Simulation summary

Ni3Zr2Ba2O8 [I4/mmm] was studied in GGA-PBEsol, where its magnetic moment equals 0.02 Bohr magnetons per atom.
CuSm2S4 [I4/mmm] was studied in GGA-PBEsol, where its magnetic moment equals 1.47 Bohr magnetons per atom.